DFT results

## one additional H atom incorporated in an amorphous Ti35Si22N43 matrix, in one cell, at the highest saddle of the easiest endless path, with nearby atoms N 1.41, Ti 1.82, Ti 2.19 Å away
r2SCAN meta-GGA results
remark: a learned potential made the glass
net Bader charge of the hydrogen atom: -0.11 e
approximate partial atomic volume of hydrogen: 0.9 Å^3
change in the cell's magnetic moment on adding H: 0.22 μB
displacement of the most displaced host atom (Ti): 0.14 Å

## hydrogen-occupied oxygen vacancy (one H) in amorphous InGaZnO4, Zn–H–In bridge in charge state 0, Zn–H 1.82 Å, H–In 1.88 Å, min. H···O separation 2.48 Å
r2SCAN meta-GGA results
remark: a learned potential made the glass
H Bader charge: -0.43 e

## Ta2N [P-31m], bound H–vacancy pair, with the vacancy on the Ta site,, 3 Ta and 1 N around the hydrogen atom
r2SCAN meta-GGA results
H Bader charge: -0.50 e
Bader atomic volume of hydrogen: 5.7 Å^3

## Ir [Fm-3m], H_i center, most favorable position, H 6-fold coordinated by Ir
r2SCAN meta-GGA results
H Bader charge: 0.01 e
Bader atomic volume of hydrogen: 2.0 Å^3